Calculated properties

| Compound | Space group | System | Method | Result |
|---|---|---|---|---|
| ordered AlSb0.125As0.875 | F-43m, cubic | C dopant on a Sb site (CSb), an ordered alloy | DFT (r2SCAN) | Q_Bader(C), q = -1 -2.94 e |
| monoclinic zirconium oxide | - | C interstitial (C_i) | DFT (r2SCAN) | Q_Bader(C), q = -2 -0.85 e |